Formula, Symmetry, Theory, Reflectance (450 nm) [%], Reflectance (550 nm) [%], Reflectance (633 nm) [%], Reflectance (650 nm) [%]
ScRh7, Fm-3m, r2SCAN meta-GGA, 68, 78, 80, 80
Fe2Co3, R-3m, r2SCAN meta-GGA, 50, 47, 51, 52
La2Pt4B, P2_1/m, r2SCAN meta-GGA, 47, 47, 51, 52
NiIr3, I4/mmm, r2SCAN meta-GGA, 72, 73, 74, 75
Cs2PaTe3O12, R-3m, r2SCAN meta-GGA, 13, 10, 9, 8
Ba4PtGa4, P4_2/nmc, r2SCAN meta-GGA, 53, 53, 51, 51
BaCu3, Pmmn, r2SCAN meta-GGA, 48, 57, 66, 66
SrAuIn3, I4mm, r2SCAN meta-GGA, 61, 57, 63, 63